{"compound": "cubic TcO3", "space_group": "Pm-3m", "method": "PET-MAD-S 1.6 (machine-learned potential)", "shear modulus (Hill average) [GPa]": 127.3, "Young's modulus (Hill average) [GPa]": 321.8, "elastic constant C11 [GPa]": 569.0, "elastic constant C12 [GPa]": 56.61, "elastic constant C44 [GPa]": 76.40, "Poisson's ratio (Hill average)": 0.264}